At the LDA+U level, a neutral Ti monovacancy (V_Ti) in O4SiTi [F-43m] (24-atom simulation cell) shows a net spin moment of the cell of 4 μB and a largest spin moment on one atom of 0.646 μB.

According to r2SCAN, a neutral Zr monovacancy (V_Zr) in scheelite-type O4SiZr (24-atom simulation cell) has a net spin moment of the cell of 4 μB.

At the PBE level, a neutral Ga-on-P antisite (Ga_P) (next to 3 B and 1 Ga) in BGaP2 [R3m] (in-plane biaxial strain of +1.6%, (0001) orientation (pseudocubic {111}), 28-atom simulation cell) (remark: doubtful: the moment doesn't fit the electron count, so bands are partly filled on this k-mesh) shows a net spin moment of the cell of 0.888 μB and a largest spin moment on one atom of 0.150 μB.

According to PBEsol, a S-for-Cl substitution (S_Cl) in rock-salt ClLi (1-in-27 replacement) has a net spin moment of the cell of 1 μB and a largest spin moment on one atom of 0.382 μB.

According to PBE+U, an Au-for-Zn substitution (Au_Zn) in N2SiZn [Cm] (25% Au-doped, at a (11-20) biaxial strain of +3% (ordered structure's axes)) has a net spin moment of the cell of 1 μB and a largest spin moment on one atom of 0.183 μB.

According to AM05, a neutral O vacancy (next to 1 Nb and 2 V) in NbVO5 [P1] (28-atom cell) has a net spin moment of the cell of 2 μB and a largest spin moment on one atom of 0.528 μB.

According to SCC-DFTB (tight binding), a neutral Si interstitial in open-framework Si (Si24) [Cmcm] (36-atom cell) has a net spin moment of the cell of 0.000 μB and a largest spin moment on one atom of 0.000 μB.

At the PBE+D3(BJ) level, a Zn-for-Ga substitution (Zn_Ga) (site 3 of 4) in Ga4SSe2Te [P3m1] (1-in-16 replacement) (remark: doubtful) shows a net spin moment of the cell of 0.321 μB and a largest spin moment on one atom of 0.014 μB.

At the PBE+D3(BJ) level, a neutral P monovacancy (V_P) (site 2 of 5) in ordered Ga0.2Al0.8P [Cm] (30-atom simulation cell) (remark: doubtful) shows a net spin moment of the cell of 0.467 μB and a largest spin moment on one atom of 0.043 μB.

At the PBEsol+U level, a vanadium-for-Ti substitution (site 1 of 2) in HfO8Ti2Zr [Cmm2] (doped with 25% vanadium) shows a net spin moment of the cell of 0.999 μB and a largest spin moment on one atom of 1.002 μB.

According to r2SCAN, a vanadium-for-Hf substitution (site 1 of 2) in C5Hf2Si3 [Cm] (1-in-6 replacement) has a net spin moment of the cell of 1 μB and a largest spin moment on one atom of 0.572 μB.

According to rVV10, neutral interstitial C (C_i) in CSn [P6_3mc] (36-atom simulation cell) (remark: doubtful: the moment doesn't fit the electron count, so bands are partly filled on this k-mesh) has a net spin moment of the cell of 1.885 μB and a largest spin moment on one atom of 0.302 μB.